Calculated properties

| Formula | System | Functional | Remark | Result |
|---|---|---|---|---|
| Si-doped tetragonal Hf0.5Zr0.5O2 (P42/nmc) with 6.25% of the cation sites substituted | stress-free, one quasi-random Hf15Zr15Si2O64 cell | r²SCAN+rVV10 | not checked against measurements; the tetragonal cell is distorted, and is tetragonal only on average | shortest pseudocubic lattice parameter 5.041 Å; median of the three pseudocubic lattice parameters 5.059 Å; longest pseudocubic lattice constant 5.200 Å |
| Rh at an Ti site in a-Ti35Al15N50 | mean over sites | RPBE on r²SCAN geometries | not checked against measurements; a learned potential made the glass; other atoms move most in some hops; some hops don't start from their lowest state; sites were chosen for an easy hop of the host's atom | vacancy exchange barrier with a neighboring Ti vacancy 0.33 eV |
| adsorbate-free Al (111) facet | Mo atom (in ClMoO2; bonded to 2 O and Cl, and to Al of the surface) of the adsorbed product of the step MoO2Cl2 → MoO2Cl* + Cl*, coverage 0.91 per nm² | RPBE ΔSCF on r²SCAN+rVV10 geometries | not checked against measurements; not fully relaxed in its magnetic state; the product may have lower forms; less sure for a transition metal in a compound | Mo 3d5/2 core-level shift (CLS) referenced to Mo with 2 O and 2 Cl neighbors in the free MoO2Cl2 molecule, with the adsorbate-free substrate's work function added -6.44 eV |
| biaxially strained (+1.5%) clean Si(001)-(2×1) | reaction C (adatom) + Si (top layer) → C (top layer) + Si (adatom) (an adatom's exchange into the top layer), 2.44 nm² cell | transition-state theory on r²SCAN+rVV10 | not checked against measurements; a bare dimer is flat rather than buckled in some state; on this stretched face a flat dimer may be lower | lg(k/s⁻¹), path start → TS, at 400 °C 5.6; lg(k/s⁻¹), path start → TS, at 600 °C 7.3; lg(k/s⁻¹), path start → TS, at 800 °C 8.4; lg(k/s⁻¹), path start → TS, at 1000 °C 9.2 |
| heavily tin-doped InAs (F-43m, 1.1×10²¹ dopant atoms/cm³ on 6.25% of the indium sites) | periodic array of neutral dopants, at the undoped r2SCAN+rVV10 lattice, no spin-orbit coupling | DFT-r2SCAN | the same calculation in HSE06 missed its lab check | theoretical host band gap change from the same number of free electrons alone (jellium countercharge, no dopant atoms) -0.015 eV |
| amorphous SiO2 with 4.1 OH/nm² | reaction [C2H3O2]* + HfI4 → I* + [C2H3O2]HfI3 at a full inhibitor layer of acetic acid (bound by AcOH + OH* → C2H3O2* + H2O; 3.4 per nm²), less one molecule per cell,, 1.45 nm² cell, gas at 10 Pa | transition-state theory on ωB97M-V//r²SCAN+rVV10 | not checked against measurements; one patch of a glass that a learned potential made; the slab has a lower form; with estimated vibrations | log10 of the net turnover frequency in s⁻¹ at 150 °C, neglecting competing reactions -7.5; log10 of the net turnover frequency in s⁻¹ at 250 °C, neglecting competing reactions -3.6; log10 of the net turnover frequency in s⁻¹ at 350 °C, neglecting competing reactions -2.1 |
| amorphous TiO2 with 4.1 OH/nm² | reaction Ru(tmm)(CO)3 → Ru(tmm)(CO)2* + CO (Ru(tmm)(CO)3 = tricarbonyl(trimethylenemethane)ruthenium) at a full inhibitor layer of trimethoxy(propyl)silane (bound by Si(nPr)(OMe)3 + H* → SiC5H13O2* + CH4O; 2.0 per nm²), 1.46 nm² cell, gas at 10 Pa | transition-state theory on optB88-vdW//r²SCAN+rVV10 | not checked against measurements; one patch of a glass that a learned potential made; with estimated vibrations | log k (base 10, k in s⁻¹) for the surface reaction from the adsorbed state at 250 °C -4.2 |
| m-HfO2 | H_i–La_Hf center, charge +1, spin 1/2, about C1 symmetry, nucleus: Hf with 7 O at 2.03 to 2.23 Å, 3.1 Å from the atom with the most spin | DFT-HSE06 | the isotropic part lacks core polarization | ¹⁷⁷Hf Fermi contact hyperfine interaction -7.59 MHz; axial hyperfine constant b of hafnium-177 with A∥ = a + 2b -0.34 MHz |